DFT results

compound & space group & functional & phonon free energy at 50 K [meV per atom] & phonon free energy at 100 K [meV per atom] & phonon free energy at 200 K [meV per atom] & phonon free energy at 298 K [meV per atom] & phonon free energy at 600 K [meV per atom] & phonon free energy at 1000 K [meV per atom] \\
\hline
MoO6ScSn & P42nm & r2SCAN+U & 70 & 69 & 62 & 48 & -31 & -190 \\
Ag2S6Sc2Zr & P-31m & r²SCAN & 35 & 31 & 12 & -17 & -148 & -381 \\
F8Sc2Sr & C2/m & r²SCAN & 53 & 51 & 41 & 23 & -73 & -258 \\
Li2Sn(OH)6·2H2O & P21/c & r2SCAN+rVV10 & 188 & 187 & 182 & 173 & 122 & 12 \\
AgMn4Se8Zn & F-43m & r²SCAN & 26 & 21 & -2 & -36 & -184 & -439 \\
FO4SeY & C2/m & r²SCAN & 69 & 67 & 56 & 38 & -55 & -231 \\
In3N2Sc7 & Cmmm & r²SCAN & 42 & 40 & 25 & 2 & -113 & -323 \\
KAlP4O12 & C2/m & r²SCAN & 100 & 98 & 91 & 78 & 8 & -135 \\